HISS run on Ca2CuNiGe2 (P-4m2) finished: bulk modulus = 62 GPa
GGA-PBEsol run on Ta5V (P4/mmm) finished: bulk modulus = 204 GPa
GGA-PBEsol run on V4Pt (C2/m) finished: bulk modulus = 228 GPa
PET-OMAD-S (machine-learned potential) run on RbKAuBi (P2_1/m) finished: bulk modulus = 15 GPa
SOGGA run on YTi2InC (P4/mmm) finished: bulk modulus = 126 GPa
r²SCAN run on YScV2O8 (I-4m2) finished: bulk modulus = 151 GPa
PET-MAD-S 1.6 (machine-learned potential) run on Na2HgSnCl6 (R3) finished: bulk modulus = 27 GPa
MACE-MPA-0+D3(BJ) (machine-learned potential) run on Ba2LuO3Br (P4/nmm) finished: bulk modulus = 63 GPa
Stillinger-Weber (force field) run on Hg3Zn3Se2S2Te2 (Cm) finished: bulk modulus = 65 GPa
SevenNet-l3i5+D3(BJ) (machine-learned potential) run on ordered MgS0.2Se0.8 (R3m) finished: bulk modulus = 50 GPa
MACE-MPA-0 (machine-learned potential) run on Sr2Sc2O5 (C2/m) finished: bulk modulus = 85 GPa
GGA-PBEsol run on TiNb2Mo3 (P4/mmm) finished: bulk modulus = 214 GPa